DFT results

With PET-OMAD-S (machine-learned potential), we obtain for AlGa5P6 (Cm) (+1% biaxial strain in the (100) plane) an elastic strain energy of 2.198 meV per atom and a mean in-plane normal stress in the tension-positive convention of 1.714 GPa. Calculations on AuGa3 (Fm-3m) with DFT (PBE) yield an average volume per atom of 19 Å3/atom. Calculations on an atomically thin sheet of VReS4 (+4.5% uniaxial strain along a shortest lattice vector, other dimensions held) with hybrid DFT (HSE06) yield an ionization potential of 6.0 eV. With DFT (PBE), we obtain for antifluorite lithium telluride (Fm-3m) (+1.5% uniaxial strain along [001]) a density ρ of 3.373 g/cm^3, a mean distance to the closest neighbouring atom of 2.828 Å, a d_min(Li–first shell) of 2.828 Å, a maximum distance from Li to its first-shell neighbors of 2.828 Å and an average lateral strain of -0.369 %. When unstrained Li2Te (fluorite, Fm-3m) is measured, the density is 3.39 g/cm³ (X-ray).